DFT results

| Compound | Space group | Theory | Result |
|---|---|---|---|
| (211) tetragonal Mg2ZnGa surface | I4/mcm | r2SCAN | surface energy per unit area 0.78 J m⁻² |
| cubic MgAl3Si4 | Im-3m | r2SCAN | density ρ 2.85 g cm⁻³; signed distance to the hull of all other phases (positive above) 399 meV atom⁻¹; cohesive energy per atom 3.53 eV atom⁻¹; DOS at EF 0.48 per eV per atom |